Relaxed structures from a DFT study of Mg on In's site near the interface of amorphous HfO2 on amorphous In3GaZn2O8

They can include metastable forms and reference structures, such as a clean host or a free molecule. Learned potentials proposed many of the starting structures, and made any amorphous part.

A periodic cell (Ga10Hf40In29MgO160Zn20, charge -1), relaxed in r2SCAN:
260
Lattice="11 0 0 0 11 0 0 0 26.6804" pbc="T T T"
O 4.335 5.745 0.331
In 1.737 9.254 0.264
O 5.054 0.038 0.511
O 3.495 8.277 0.732
Ga 0.776 4.036 0.756
Mg 9.73 1.714 0.892
O 10.472 5.372 0.9
Zn 5.008 1.897 1.097
O 0.447 7.749 1.105
O 7 5.328 1.427
Zn 6.92 7.408 1.424
O 7.391 9.665 1.471
O 8.87 7.359 1.603
In 9.6 9.424 1.79
O 0.539 2.583 1.913
O 0.713 10.183 1.907
In 1.844 0.956 2.022
O 1.919 5.041 1.969
In 4.903 9.537 1.967
Zn 7.287 0.532 2.082
In 3.655 6.524 2.11
O 9.268 0.436 2.425
O 3.538 2.169 2.431
Zn 5.91 4.148 2.448
In 8.876 5.241 2.35
Ga 0.733 6.446 2.41
O 6.398 2.309 2.49
O 9.133 3.222 2.849
O 5.39 7.621 2.764
O 3.137 10.412 2.944
Zn 2.993 3.82 3.278
O 2.116 7.324 3.314
O 4.581 5.036 3.47
O 5.817 10.77 3.504
O 10.499 5.94 3.667
In 1.546 9.242 3.706
Zn 4.256 0.874 3.82
Zn 7.726 2.427 3.948
O 10.269 9.099 3.891
In 10.966 3.375 3.973
O 0.713 1.267 4.249
O 7.881 5.649 4.253
In 9.94 0.153 4.454
In 5.773 6.595 4.664
In 9.229 7.396 4.65
O 1.835 3.941 4.792
O 7.276 8.12 4.886
O 8.017 0.712 4.952
In 6.642 9.985 5.278
O 3.497 1.362 5.477
O 7.048 3.109 5.679
O 9.81 3.687 5.676
O 3.837 6.92 5.683
O 1.849 9.303 5.766
Ga 8.097 4.657 5.853
In 1.536 1.175 6.216
In 2.602 5.27 6.198
O 4.744 9.725 6.312
O 6.306 5.519 6.368
O 10.648 0.063 6.495
O 9.894 7.934 6.547
Ga 3.36 8.48 6.525
Ga 4.258 0.427 6.882
In 7.632 1.443 6.95
Zn 5.493 3.606 6.855
Zn 0.294 9.194 6.948
O 7.441 10.369 7.196
O 5.564 1.586 7.412
O 3.813 4.236 7.491
O 8.794 5.319 7.474
O 1.021 5.545 7.476
In 10.579 3.995 7.671
O 2.735 0.319 7.89
O 0.851 2.265 7.921
Ga 9.141 7.061 7.936
O 9.072 2.332 8.097
Zn 6.375 6.068 8.173
O 2.866 8.102 8.272
In 10.318 0.589 8.549
O 6.327 4.086 8.808
O 7.536 7.57 8.756
O 0.496 9.767 8.844
Zn 1.476 6.741 8.962
In 7.022 9.692 9.085
Zn 2.138 1.944 9.343
O 10.413 7.03 9.283
Zn 5.41 1.32 9.41
In 4.306 4.472 9.539
In 2.64 9.812 9.503
O 4.962 10.387 9.598
O 7.275 1.198 9.716
O 9.054 10.033 9.726
In 8.014 3.361 9.751
O 10.05 4.247 9.803
O 5.275 6.437 9.822
O 3.984 2.454 9.888
O 2.649 5.654 10.234
Ga 10.514 8.805 10.244
O 10.434 1.204 10.514
O 2.316 0.46 10.734
O 1.343 8.027 10.699
Ga 9.805 5.913 10.778
In 7.013 7.073 10.995
In 3.761 7.209 11.091
In 8.533 0.563 11.249
O 1.654 2.967 11.191
O 8.008 5.266 11.168
O 6.647 9.104 11.167
O 9.169 7.667 11.334
In 10.607 3.035 11.589
O 3.546 9.163 11.611
Ga 5.15 10.138 11.565
Zn 0.767 0.391 11.842
O 8.496 2.695 11.769
In 3.562 1.928 11.931
O 4.056 4.079 12.1
In 2.033 4.797 12.109
O 10.812 9.697 12.071
O 5.433 0.897 12.239
O 10.873 5.249 12.18
O 5.395 6.773 12.538
In 1.358 8.358 12.781
Zn 8.057 4.22 12.903
O 8.082 10.705 13.05
In 9.14 8.8 13.102
O 10.821 1.51 13.154
O 2.583 6.596 13.194
Ga 4.988 5.112 13.264
O 2.611 1 13.569
O 5.218 9.861 13.684
O 6.404 4.107 13.8
O 10.722 7.516 13.876
O 1.229 3.933 13.963
Zn 5.875 8.051 13.987
O 7.73 7.704 14.072
Hf 6.366 0.431 14.225
Zn 3.389 10.377 14.339
O 9.209 4.599 14.412
Hf 10.984 5.601 14.383
Zn 9.781 0.717 14.677
Hf 1.185 2.035 14.694
O 2.252 8.779 14.673
O 4.319 5.305 15.002
O 5.204 1.938 15.097
Hf 3.142 7 15.35
O 8.082 0.448 15.405
O 0.485 10.942 15.38
Zn 8.293 6.719 15.572
O 10.432 2.425 15.667
O 4.905 7.983 15.676
Hf 5.82 3.905 15.777
O 1.494 5.922 15.839
O 2.463 2.385 16.231
O 5.861 10.774 16.187
O 10.007 5.963 16.258
O 3.12 10.732 16.291
O 7.487 2.816 16.381
Hf 9.263 3.871 16.433
O 6.948 5.464 16.383
Hf 1.371 9.745 16.676
Hf 4.348 1.214 16.86
O 7.65 7.953 17.049
Hf 5.819 8.944 17.208
Hf 7.796 0.928 17.331
O 4.659 3.412 17.349
O 2.512 7.84 17.286
O 10.809 8.299 17.378
O 0.147 4.117 17.591
Hf 0.658 6.428 17.67
O 9.487 10.695 17.665
Hf 2.031 3.324 17.919
O 8.633 4.66 18.213
O 5.956 1.286 18.329
O 9.245 2.09 18.252
Hf 9.049 8.817 18.34
Hf 7.086 6.031 18.353
O 5.316 7.401 18.434
O 4.499 9.913 18.526
O 7.232 10.034 18.525
O 1.297 10.679 18.473
O 3.369 1.884 18.682
O 2.196 5.193 18.718
O 0.901 2.143 19.123
Hf 10.493 0.573 19.238
O 5.977 4.831 19.339
Hf 10.057 3.686 19.441
Hf 3.607 8.157 19.378
Hf 5.251 3.01 19.464
O 10.686 5.877 19.504
O 8.356 7.197 19.496
O 1.492 7.723 19.738
O 10.018 9.496 19.997
Hf 5.908 10.706 20.047
Hf 2.51 0.682 20.104
O 6.836 2.466 20.528
Hf 1.535 5.783 20.65
O 4.528 1.046 20.734
O 9.835 1.948 20.71
O 8.714 4.5 20.73
O 3.631 6.585 20.658
O 2.724 9.712 20.734
O 5.089 9.046 20.917
O 0.644 0.185 21.009
O 0.495 4 21.035
O 4.278 3.699 21.143
Hf 9.302 6.339 21.155
Hf 0.705 9.078 21.199
O 7.349 10.66 21.382
O 2.302 1.929 21.723
O 0.109 6.979 21.883
Hf 7.514 3.483 22.04
Hf 0.318 2.145 22.105
O 8.043 7.605 22.098
Hf 4.403 5.502 22.23
O 6.415 5.199 22.396
O 2.264 5.643 22.541
Hf 3.904 9.14 22.602
Hf 4.159 2.159 22.67
Hf 8.218 9.523 22.667
O 1.964 8.565 22.821
O 10.231 9.395 22.789
O 4.183 0.04 23.115
O 8.865 5.344 23.087
O 6.198 2.354 23.265
O 8.93 2.586 23.296
O 4.787 7.371 23.273
O 4.039 4.062 23.634
O 0.594 0.678 23.727
O 0.457 3.259 23.813
Hf 7.279 6.578 23.82
Hf 1.349 6.869 23.839
O 7.274 8.643 24.256
O 8.62 10.902 24.256
O 3.218 1.85 24.568
Hf 9.745 4.181 24.582
Hf 7.54 1.69 24.72
Hf 10.514 10.243 24.707
O 6.129 0.182 24.912
O 10.934 5.904 24.909
O 3.744 9.203 24.859
O 5.762 5.808 25.003
O 2.803 6.303 25.057
O 0.596 8.498 25.237
Hf 4.122 0.129 25.27
Hf 1.149 1.881 25.3
O 8.001 3.536 25.449
O 8.412 6.279 25.5
Hf 3.825 4.314 25.607
Hf 4.494 7.385 25.6
Hf 7.295 9.897 26.068
O 10.856 0.523 26.211
O 10.572 3.069 26.191
O 9.293 9.136 26.22
O 2.146 3.503 26.299
Zn 6.738 4.682 26.317
O 5.268 3.164 26.368
Hf 10.04 7.108 26.372
O 2.388 0.317 26.515
O 7.959 0.932 26.642
O 6.051 8.289 26.55

A periodic cell (Ga10Hf40In29MgO160Zn20, charge +1), relaxed in r2SCAN:
260
Lattice="11 0 0 0 11 0 0 0 26.6804" pbc="T T T"
O 4.336 5.747 0.333
In 1.716 9.259 0.26
O 5.056 0.038 0.52
O 3.467 8.271 0.729
Ga 0.77 4.04 0.755
Mg 9.731 1.707 0.891
O 10.464 5.383 0.907
Zn 4.976 1.899 1.083
O 0.389 7.785 1.134
O 6.997 5.348 1.428
Zn 6.917 7.425 1.449
O 7.405 9.64 1.482
O 8.845 7.361 1.636
In 9.637 9.413 1.782
O 0.525 2.591 1.923
O 0.72 10.202 1.919
Zn 7.252 0.521 2.018
In 1.843 0.971 2.023
O 1.906 5.05 1.971
In 4.849 9.525 1.952
In 3.642 6.519 2.106
O 9.23 0.42 2.42
O 3.537 2.176 2.434
Zn 5.895 4.139 2.399
In 8.869 5.233 2.361
Ga 0.718 6.454 2.413
O 6.397 2.294 2.483
O 5.379 7.626 2.762
O 9.115 3.219 2.875
O 3.135 10.424 2.958
Zn 2.987 3.827 3.278
O 2.106 7.333 3.308
O 4.59 5.025 3.459
O 5.824 10.769 3.458
O 10.484 5.941 3.67
In 1.538 9.248 3.713
Zn 4.263 0.877 3.816
O 10.261 9.105 3.892
Zn 7.699 2.409 3.953
In 10.969 3.37 3.974
O 0.7 1.264 4.249
O 7.87 5.642 4.272
In 9.923 0.153 4.457
In 9.219 7.404 4.649
In 5.765 6.58 4.655
O 1.833 3.952 4.793
O 7.257 8.104 4.905
O 7.997 0.711 4.961
In 6.631 9.98 5.259
O 3.502 1.379 5.468
O 7.067 3.103 5.711
O 9.826 3.685 5.687
O 3.841 6.924 5.674
O 1.845 9.322 5.768
Ga 8.131 4.644 5.851
In 1.535 1.157 6.21
In 2.615 5.275 6.191
O 4.732 9.744 6.278
O 6.275 5.48 6.379
O 10.633 0.064 6.499
O 9.899 7.929 6.543
Ga 3.358 8.489 6.514
Ga 4.26 0.441 6.872
Zn 5.518 3.608 6.855
In 7.646 1.419 6.981
Zn 0.289 9.197 6.95
O 7.403 10.36 7.191
O 5.56 1.617 7.406
O 3.844 4.239 7.484
O 8.789 5.321 7.471
O 1.052 5.532 7.496
In 10.591 3.99 7.686
O 2.742 0.321 7.884
O 0.861 2.261 7.918
Ga 9.145 7.063 7.934
O 9.088 2.333 8.106
Zn 6.384 6.065 8.184
O 2.864 8.1 8.258
In 10.343 0.594 8.56
O 6.33 4.086 8.805
O 7.537 7.564 8.751
O 0.505 9.768 8.844
Zn 1.48 6.746 8.979
In 7.024 9.681 9.088
Zn 2.146 1.937 9.338
O 10.419 7.028 9.275
Zn 5.413 1.317 9.417
In 2.653 9.806 9.497
In 4.316 4.472 9.559
O 4.968 10.388 9.591
O 7.282 1.2 9.69
O 9.058 10.04 9.718
In 8.018 3.372 9.751
O 10.056 4.252 9.8
O 5.283 6.432 9.831
O 3.986 2.452 9.882
O 2.651 5.652 10.235
Ga 10.517 8.812 10.242
O 10.45 1.198 10.533
O 2.316 0.458 10.72
O 1.335 8.013 10.69
Ga 9.813 5.92 10.78
In 7.018 7.074 11.014
In 3.771 7.196 11.113
In 8.53 0.566 11.242
O 1.656 2.955 11.199
O 8.018 5.269 11.171
O 6.653 9.109 11.167
O 9.179 7.677 11.326
In 10.605 3.045 11.59
O 3.541 9.16 11.589
Ga 5.148 10.133 11.567
O 8.495 2.695 11.757
Zn 0.792 0.407 11.865
In 3.571 1.931 11.928
O 4.064 4.081 12.089
In 2.035 4.788 12.115
O 10.837 9.703 12.073
O 5.436 0.897 12.227
O 10.877 5.244 12.178
O 5.405 6.77 12.545
In 1.355 8.341 12.78
Zn 8.05 4.213 12.903
In 9.151 8.801 13.104
O 8.103 10.715 13.054
O 10.797 1.507 13.158
O 2.598 6.593 13.179
Ga 4.992 5.108 13.267
O 2.577 0.972 13.533
O 5.213 9.862 13.672
O 6.4 4.092 13.802
O 10.718 7.501 13.871
O 1.218 3.912 13.96
Zn 5.879 8.054 13.993
O 7.733 7.7 14.058
Hf 6.358 0.433 14.229
Zn 3.382 10.363 14.334
O 9.209 4.572 14.41
Hf 10.977 5.585 14.385
Zn 9.755 0.697 14.659
Hf 1.187 2.01 14.697
O 2.243 8.77 14.67
O 4.317 5.301 15.002
O 5.187 1.932 15.091
O 8.068 0.432 15.413
Hf 3.139 6.997 15.352
O 0.473 10.948 15.377
O 10.402 2.41 15.646
Zn 8.287 6.727 15.569
O 4.9 7.982 15.672
Hf 5.808 3.9 15.779
O 1.484 5.919 15.832
O 2.449 2.375 16.226
O 5.846 10.769 16.182
O 9.989 5.953 16.261
O 3.107 10.729 16.279
O 7.471 2.804 16.386
Hf 9.238 3.869 16.439
O 6.961 5.447 16.38
Hf 1.36 9.739 16.677
Hf 4.34 1.203 16.86
O 7.64 7.948 17.047
Hf 5.81 8.943 17.207
Hf 7.787 0.921 17.337
O 4.64 3.405 17.348
O 2.503 7.837 17.282
O 10.801 8.296 17.372
O 0.141 4.1 17.574
Hf 0.654 6.428 17.664
O 9.481 10.694 17.67
Hf 2.03 3.319 17.917
O 9.248 2.095 18.237
O 8.628 4.658 18.226
O 5.946 1.277 18.329
Hf 7.068 6.043 18.346
Hf 9.043 8.814 18.339
O 5.31 7.39 18.431
O 4.488 9.906 18.524
O 7.224 10.028 18.522
O 1.292 10.674 18.471
O 3.361 1.872 18.679
O 2.184 5.189 18.712
O 0.897 2.14 19.124
Hf 10.491 0.566 19.24
O 5.987 4.811 19.329
Hf 10.069 3.678 19.442
Hf 3.597 8.15 19.377
Hf 5.237 2.995 19.461
O 10.681 5.866 19.496
O 8.349 7.19 19.492
O 1.483 7.716 19.734
O 10.013 9.489 19.996
Hf 5.901 10.696 20.047
Hf 2.506 0.671 20.102
O 6.83 2.459 20.525
Hf 1.531 5.776 20.647
O 4.526 1.042 20.734
O 9.831 1.943 20.708
O 8.72 4.488 20.736
O 3.623 6.574 20.653
O 2.717 9.701 20.734
O 5.083 9.038 20.917
O 0.64 0.179 21.009
O 0.497 3.991 21.036
O 4.274 3.694 21.141
Hf 9.295 6.335 21.148
Hf 0.698 9.071 21.198
O 7.345 10.659 21.38
O 2.3 1.921 21.724
O 0.101 6.971 21.88
Hf 7.51 3.48 22.033
Hf 0.318 2.135 22.101
O 8.039 7.602 22.098
Hf 4.395 5.496 22.226
O 6.409 5.194 22.39
O 2.26 5.635 22.542
Hf 3.897 9.135 22.6
Hf 4.15 2.155 22.668
Hf 8.208 9.521 22.664
O 1.955 8.559 22.825
O 10.219 9.395 22.792
O 4.175 0.037 23.119
O 8.855 5.335 23.093
O 6.196 2.351 23.271
O 8.912 2.578 23.305
O 4.778 7.365 23.275
O 4.037 4.058 23.636
O 0.589 0.671 23.733
O 0.448 3.248 23.815
Hf 7.27 6.57 23.806
Hf 1.344 6.86 23.832
O 7.253 8.638 24.256
O 8.602 10.893 24.274
O 3.214 1.849 24.574
Hf 9.742 4.166 24.578
Hf 7.524 1.694 24.716
Hf 10.508 10.237 24.702
O 6.121 0.179 24.916
O 10.925 5.897 24.908
O 3.739 9.198 24.862
O 5.758 5.809 25.002
O 2.799 6.299 25.062
O 0.584 8.487 25.244
Hf 4.114 0.124 25.266
Hf 1.146 1.879 25.302
O 8.008 3.516 25.48
O 8.395 6.281 25.507
Hf 3.82 4.312 25.607
Hf 4.485 7.38 25.592
Hf 7.29 9.879 26.037
O 10.848 0.516 26.218
O 10.572 3.068 26.198
O 9.283 9.124 26.223
O 2.145 3.499 26.309
Zn 6.753 4.703 26.307
O 5.274 3.18 26.386
Hf 10.031 7.097 26.356
O 2.385 0.316 26.524
O 6.038 8.302 26.578
O 7.937 0.903 26.674

A periodic cell (Ga10Hf40In29MgO160Zn20, charge +1), relaxed in r2SCAN:
260
Lattice="11 0 0 0 11 0 0 0 26.6804" pbc="T T T"
O 7.866 0.683 0.108
O 4.341 5.65 0.346
In 1.694 9.229 0.274
O 4.987 10.959 0.544
O 3.434 8.196 0.706
Mg 9.812 2.251 0.82
Ga 0.973 4.13 0.753
O 10.581 5.426 0.971
Zn 5.094 1.838 1.085
O 0.36 7.83 1.139
O 8.743 0.702 1.311
O 7.005 5.258 1.472
Zn 6.885 7.352 1.521
O 8.837 7.312 1.555
O 7.37 9.563 1.594
In 9.54 9.432 1.726
In 1.825 0.981 1.811
O 0.581 2.654 1.906
O 0.522 10.306 1.86
In 4.754 9.444 1.958
O 1.958 5.067 2.068
In 3.64 6.463 2.119
O 3.522 2.149 2.357
In 8.899 5.268 2.372
Ga 0.703 6.481 2.415
Zn 7.11 0.321 2.493
Zn 5.903 4.092 2.481
O 6.334 2.238 2.589
O 9.166 3.204 2.761
O 5.339 7.574 2.798
O 2.984 10.42 2.81
Zn 3.012 3.747 3.33
O 2.088 7.405 3.259
O 4.571 4.981 3.505
O 5.582 10.615 3.578
O 10.485 5.998 3.704
In 1.43 9.297 3.663
Zn 4.103 0.847 3.766
O 10.135 9.159 3.837
Zn 7.777 2.466 3.93
In 10.966 3.337 3.971
O 0.541 1.235 4.31
O 7.869 5.599 4.26
O 8.007 0.496 4.397
In 5.741 6.529 4.685
In 9.198 7.392 4.696
In 9.921 0.028 4.8
O 1.837 3.826 4.848
O 7.23 8.056 4.971
In 6.571 9.932 5.291
O 3.453 1.32 5.457
O 7.128 2.973 5.707
O 9.816 3.687 5.662
O 3.82 6.884 5.684
O 1.809 9.269 5.712
Ga 8.096 4.608 5.862
In 1.523 1.325 6.235
In 2.574 5.249 6.213
O 6.285 5.401 6.356
O 4.725 9.692 6.378
O 9.901 8.031 6.549
Ga 3.317 8.456 6.49
O 10.729 0.051 6.655
Zn 5.45 3.576 6.838
Ga 4.19 0.396 6.89
Zn 0.413 9.157 7.076
O 7.515 10.449 7.083
In 7.529 1.504 7.217
O 5.457 1.596 7.417
O 8.792 5.365 7.441
O 3.779 4.215 7.499
O 0.989 5.595 7.454
In 10.572 4.044 7.687
O 2.672 0.338 7.89
Ga 9.143 7.11 7.916
O 0.855 2.339 7.957
O 9.114 2.388 8.131
Zn 6.386 6.048 8.15
O 2.762 8.136 8.227
In 10.355 0.627 8.629
O 7.508 7.601 8.685
O 6.333 4.066 8.784
O 0.511 9.789 8.937
Zn 1.455 6.746 8.985
In 7.021 9.701 9.021
O 10.393 7.063 9.273
Zn 2.12 1.986 9.389
Zn 5.356 1.323 9.451
In 4.307 4.485 9.538
In 2.651 9.834 9.516
O 4.974 10.386 9.533
O 7.258 1.202 9.585
O 9.034 10.062 9.694
In 8.03 3.455 9.774
O 10.062 4.293 9.819
O 5.274 6.44 9.799
O 3.969 2.482 9.911
O 2.643 5.654 10.222
Ga 10.506 8.82 10.28
O 10.408 1.22 10.573
O 2.313 0.484 10.75
O 1.313 7.98 10.741
Ga 9.814 5.955 10.79
In 6.998 7.101 10.984
In 3.747 7.199 11.105
O 6.653 9.13 11.118
In 8.471 0.584 11.211
O 1.631 2.981 11.209
O 8.005 5.3 11.161
O 9.156 7.699 11.331
O 3.551 9.174 11.538
Ga 5.155 10.14 11.543
In 10.586 3.057 11.63
O 8.451 2.71 11.743
Zn 0.771 0.409 11.88
In 3.561 1.949 11.957
O 4.045 4.1 12.104
In 2.022 4.812 12.111
O 10.808 9.714 12.086
O 5.446 0.907 12.179
O 10.861 5.268 12.194
O 5.396 6.791 12.525
In 1.336 8.352 12.803
Zn 8.05 4.245 12.902
O 8.048 10.724 13.013
In 9.129 8.831 13.113
O 10.812 1.538 13.177
O 2.605 6.61 13.189
Ga 4.98 5.134 13.264
O 2.606 1.011 13.577
O 5.201 9.876 13.648
O 6.397 4.122 13.784
O 10.7 7.527 13.89
O 1.225 3.95 13.967
Zn 5.869 8.07 13.979
O 7.722 7.723 14.067
Hf 6.371 0.43 14.212
Zn 3.385 10.385 14.343
O 9.205 4.596 14.409
Hf 10.973 5.61 14.393
Zn 9.79 0.739 14.7
Hf 1.188 2.057 14.708
O 2.248 8.784 14.681
O 4.33 5.317 15.009
O 5.209 1.942 15.071
O 8.089 0.419 15.392
Hf 3.151 7.004 15.357
O 0.496 10.961 15.382
Zn 8.291 6.735 15.564
O 10.438 2.438 15.69
O 4.908 8 15.668
Hf 5.835 3.908 15.759
O 1.491 5.939 15.837
O 2.477 2.408 16.236
O 5.861 10.771 16.168
O 9.998 5.964 16.264
O 3.125 10.74 16.294
O 7.495 2.8 16.364
Hf 9.252 3.88 16.436
O 6.976 5.45 16.381
Hf 1.373 9.748 16.663
Hf 4.358 1.225 16.838
O 7.654 7.952 17.049
Hf 5.827 8.947 17.203
Hf 7.806 0.92 17.319
O 4.695 3.415 17.344
O 2.531 7.841 17.297
O 10.819 8.3 17.37
O 0.148 4.127 17.601
Hf 0.657 6.429 17.666
O 9.503 10.688 17.657
Hf 2.028 3.329 17.929
O 8.632 4.65 18.229
O 5.963 1.276 18.307
O 9.244 2.08 18.267
Hf 9.061 8.813 18.334
Hf 7.082 6.029 18.353
O 5.318 7.386 18.418
O 4.508 9.903 18.539
O 7.247 10.035 18.518
O 1.313 10.674 18.468
O 3.384 1.893 18.676
O 2.202 5.203 18.715
O 0.902 2.134 19.124
Hf 10.499 0.564 19.232
Hf 3.604 8.145 19.348
Hf 5.264 2.992 19.432
Hf 10.062 3.684 19.433
O 6.008 4.813 19.37
O 10.683 5.888 19.51
O 8.347 7.197 19.496
O 1.491 7.729 19.736
O 10.036 9.487 19.996
Hf 5.939 10.693 20.047
Hf 2.538 0.641 20.061
O 6.841 2.407 20.514
Hf 1.535 5.795 20.641
O 4.547 1.019 20.724
O 9.842 1.945 20.729
O 3.634 6.587 20.657
O 2.753 9.688 20.736
O 8.745 4.503 20.756
O 5.134 9.033 20.928
O 0.675 0.18 20.987
O 0.536 3.995 21.002
O 4.313 3.671 21.133
Hf 9.304 6.364 21.145
Hf 0.723 9.081 21.203
O 7.379 10.655 21.392
O 2.351 1.907 21.689
O 0.11 6.996 21.889
Hf 0.381 2.144 22.034
Hf 7.501 3.478 21.981
O 8.031 7.618 22.108
Hf 4.394 5.468 22.196
O 6.418 5.181 22.387
O 2.269 5.646 22.539
Hf 4.178 2.12 22.636
Hf 3.954 9.103 22.592
Hf 8.226 9.531 22.691
O 1.997 8.567 22.831
O 10.233 9.432 22.806
O 4.265 0.002 23.128
O 8.867 5.387 23.097
O 6.215 2.341 23.293
O 4.847 7.314 23.292
O 8.829 2.674 23.354
O 4.044 4.031 23.61
O 0.645 0.696 23.677
O 0.423 3.275 23.746
Hf 7.254 6.552 23.789
Hf 1.361 6.882 23.83
O 8.614 10.966 24.241
O 7.279 8.607 24.297
O 3.259 1.822 24.549
Hf 9.742 4.215 24.575
Hf 7.513 1.721 24.71
Hf 10.518 10.341 24.696
O 10.921 5.951 24.9
O 3.821 9.159 24.858
O 6.178 0.175 25.037
O 5.786 5.706 25.027
O 2.792 6.288 25.063
Hf 1.187 1.974 25.212
O 0.566 8.552 25.244
Hf 4.133 0.09 25.266
O 8.408 6.122 25.525
Hf 4.006 4.206 25.6
Hf 4.472 7.302 25.586
O 8.246 3.32 25.772
O 10.788 0.761 26.107
O 10.807 3.317 26.149
Hf 7.217 9.738 26.111
O 9.249 9.135 26.213
O 5.463 3.01 26.269
Zn 6.917 4.678 26.322
O 2.334 0.248 26.443
O 2.333 3.429 26.369
Hf 10.021 7.106 26.366
O 6.011 8.186 26.625
